{"compound": "CuInGa4S8", "space_group": "P-42m, No. 111", "method": "PBEsol", "lowest zone-centre optic mode frequency (negative when imaginary) [cm^-1]": 62.11}
{"compound": "In3Ga4P4As3", "space_group": "R3m, No. 160", "method": "PET-OMat-S (machine-learned potential)", "E_form [eV per atom]": -0.3}